With PBEsol ΔSCF on r²SCAN geometries, we obtain for an added Si atom (bonded to 8 Mo at 2.47 to 3.05 Å; 0.4 Å into the electrode from the electrode's outer plane) at Si on Mo's site (0.4 Å into the electrode from the electrode's outer plane) in a stack of monoclinic HfO2(010) sandwiched between Mo(110) electrodes with 5.6 additional O atoms/nm² (remark: atoms' shifts narrowly missed their lab check; one small model of the interface; includes a wider rearrangement of the stack) a Si 2p CEBE (zero at EF, scale calibrated to one measured line) of 99.40 eV.